[SOGGA] BaCaGe₂Zn₂ (P-3m1, No. 164), (11-20) surface, 8.7 Å thin film (remark: doubtful: it includes the strain energy of another functional's geometry): E_surf = 0.89 J/m2
[r2SCAN+D3(BJ)] Mg₂V₂O₇ (magnesium pyrovanadate) (C2/m, No. 12): hole effective mass (harmonic mean over directions) = 2.212 m0
[r2SCAN+D3(BJ)] LiO₂RbZn (I-4m2, No. 119), (100) surface, 7.0 Å thin film: E_surf = 0.96 J/m2
[DFT (r2SCAN)] MgPd₈Pt₂ (P-1, No. 2), neutral palladium antisite on the platinum site, 33-atom cell, chemical potentials of the pure elements: E_f = 0.06 eV
[rVV10] Ni₄Si₄Zr₃ (Immm, No. 71): DOS within ~0.4 eV of E_F = 0.420 states/eV per atom
[vdW-DF-cx] D022 TaAl3 (I4/mmm), Ti substituting for Al (site 1 of 2), 6.67% Ti: DOS within ~0.4 eV of E_F = 0.284 states/eV per atom
[DFT (PBEsol)] AlAs₂Ga₃N₂ (Cm, No. 8), (010) surface, 3.5 Å thin film: calculated band gap = 2.12 eV
[DFT (PBEsol)] AgPd (P-6m2, No. 187), (11-20) surface, 7.0 Å thin film: DOS within ~0.2 eV of E_F = 0.589 states/eV per atom
[DFT (LDA)] CsTiO6I (C2): calculated band gap = 1.86 eV
[DSH] tetragonal zinc orthotitanate, gallium-on-titanium substitution, on 1 of 4 sublattice sites (remark: doubtful): net spin magnetic moment per cell = 1 μ_B
[PET-OMat-S (machine-learned potential)] Au₁₂Cu₃Mn (P4/mmm, No. 123), neutral copper antisite on the gold site (site 1 of 5), 32-atom cell, chemical potentials of the pure elements: E_f = 0.13 eV
[PET-OMat-S (machine-learned potential)] LaAg2Si2 (I4/mmm), (100) surface, 4.3 Å film: E_surf = 1.15 J/m2